Simulation summary

Compound & Space group & System & Theory & Remark & Result \\
\hline
alpha-aluminum oxide & - & oxygen divacancy, net spin 1 μB at charge +3 and 0 μB at charge +2 & HSE06 hybrid DFT & one charge is never the lowest (negative U); a lower electronic state was found; the pair isn't bound at some charges; such values missed their lab check & relaxation energy (charge +3, from the geometry of charge +2) 1.39 eV; Huang Rhys factor (charge +3, from the geometry of charge +2) 24; effective phonon energy (charge +3, along the +3/+2 configuration coordinate) 48 meV; relaxation energy (charge +2, from the geometry of charge +3) 1.38 eV; Huang Rhys factor (charge +2, from the geometry of charge +3) 23; effective phonon energy (charge +2, along the +3/+2 configuration coordinate) 51 meV \\
beta-Ga2O3 & C2/m & Sb on Ga's site, on the Ga site with 6 O neighbours at a mean 2.00 Å, net spin 0 μB at charge +2 and 1 μB at charge +1 & r2SCAN meta-GGA & one charge is never the lowest (negative U); from an extrapolated curve; such values missed their lab check & relaxation energy (charge +1, from the geometry of charge +2) 0.89 eV; Huang Rhys factor (charge +1, from the geometry of charge +2) 20 \\
rutile (titanium dioxide) & - & substitutional W impurity at the Ti site, net spin 1 μB at charge +1 and 2 μB at charge 0 & HSE06 hybrid DFT & depends on the cell's size; from an extrapolated curve; such values missed their lab check & relaxation energy (charge 0, from the geometry of charge +1) 0.88 eV; Huang Rhys factor (charge 0, from the geometry of charge +1) 19 \\
4H-silicon carbide & - & defect pair of a substitutional S impurity at the C site and a substitutional Ge impurity at the Si site, on the hexagonal site of C and the hexagonal site of Si, net spin 0 μB at charge +2 and 1 μB at charge +1 & r2SCAN meta-GGA & the pair isn't bound at some charges; from an extrapolated curve; such values missed their lab check & relaxation energy (charge +1, from the geometry of charge +2) 0.29 eV; Huang Rhys factor (charge +1, from the geometry of charge +2) 5.8 \\
quartz-type germania & - & H at an interstitial site, net spin 1 μB at charge 0 and 0 μB at charge -1 & HISS & one charge is never the lowest (negative U); such values missed their lab check & relaxation energy (charge 0, from the geometry of charge -1) 2.97 eV; relaxation energy (charge -1, from the geometry of charge 0) 2.03 eV \\
diamond cubic Si & Fd-3m & interstitial F next to interstitial O, net spin 0 μB at charge +1 and 1 μB at charge 0 & DD-r²SCAN & one charge is never the lowest (negative U); such values missed their lab check & relaxation energy (charge +1, from the geometry of charge 0) 0.55 eV; Huang Rhys factor (charge +1, from the geometry of charge 0) 13; effective phonon energy (charge +1, along the +1/0 configuration coordinate) 41 meV; effective phonon energy (charge 0, along the +1/0 configuration coordinate) 21 meV; emission width at 0 K (hole capture at charge 0) 0.20 eV \\
wurtzite aluminum nitride & P6$_{3}$mc & defect pair of a N monovacancy and a substitutional Zn impurity at the Al site, net spin 0 μB at charge +2 and 1 μB at charge +1 & DD-r²SCAN & such values missed their lab check & relaxation energy (charge +2, from the geometry of charge +1) 1.20 eV; Huang Rhys factor (charge +2, from the geometry of charge +1) 33; effective phonon energy (charge +2, along the +2/+1 configuration coordinate) 32 meV; relaxation energy (charge +1, from the geometry of charge +2) 1.25 eV; Huang Rhys factor (charge +1, from the geometry of charge +2) 32; effective phonon energy (charge +1, along the +2/+1 configuration coordinate) 34 meV \\
wurtzite gallium nitride & P6$_{3}$mc & defect pair of a substitutional Mn impurity at the Ga site and a substitutional F impurity at the N site, net spin 4 μB at charge 0 and 5 μB at charge -1 & r2SCAN meta-GGA & one charge is never the lowest (negative U); may be a broken-symmetry spin state; it has rearranged away from the named sites; such values missed their lab check & relaxation energy (charge 0, from the geometry of charge -1) 1.08 eV; Huang Rhys factor (charge 0, from the geometry of charge -1) 53; effective phonon energy (charge 0, along the 0/-1 configuration coordinate) 18 meV; effective phonon energy (charge -1, along the 0/-1 configuration coordinate) 20 meV; emission width at 0 K (hole capture at charge -1) 0.36 eV \\
α-quartz silica & - & defect pair of H at an interstitial site and a substitutional P impurity at the Si site, net spin 0 μB at charge +2 and 1 μB at charge +1 & HSE06 hybrid DFT & it has rearranged away from the named sites; one charge is never the lowest (negative U); the pair isn't bound at some charges; from an extrapolated curve; such values missed their lab check & relaxation energy (charge +1, from the geometry of charge +2) 4.72 eV \\
zinc-blende GaAs & F-43m & Sn on As's site, net spin 1 μB at charge 0 and 0 μB at charge -1 & DD-r²SCAN & from an extrapolated curve; such values missed their lab check & relaxation energy (charge 0, from the geometry of charge -1) 0.09 eV; Huang Rhys factor (charge 0, from the geometry of charge -1) 5.2 \\
monoclinic hafnia & - & defect pair of an O monovacancy and a substitutional Mg impurity at the Hf site, on the O site with 4 Hf neighbours at a mean 2.20 Å, net spin 1 μB at charge -1 and 0 μB at charge -2, in a metastable form at charge -1 & HISS & such values missed their lab check & relaxation energy (charge -1, from the geometry of charge -2) 1.07 eV; Huang Rhys factor (charge -1, from the geometry of charge -2) 32; effective phonon energy (charge -1, along the -1/-2 configuration coordinate) 28 meV; relaxation energy (charge -2, from the geometry of charge -1) 1.06 eV; Huang Rhys factor (charge -2, from the geometry of charge -1) 31; effective phonon energy (charge -2, along the -1/-2 configuration coordinate) 28 meV \\
zinc-blende CdTe & F-43m & Ta on Cd's site, net spin 1 μB at charge +2 and 2 μB at charge +1 & HISS & such values missed their lab check & relaxation energy (charge +2, from the geometry of charge +1) 0.29 eV; Huang Rhys factor (charge +2, from the geometry of charge +1) 20; effective phonon energy (charge +2, along the +2/+1 configuration coordinate) 14 meV; relaxation energy (charge +1, from the geometry of charge +2) 0.30 eV; Huang Rhys factor (charge +1, from the geometry of charge +2) 19; effective phonon energy (charge +1, along the +2/+1 configuration coordinate) 15 meV \\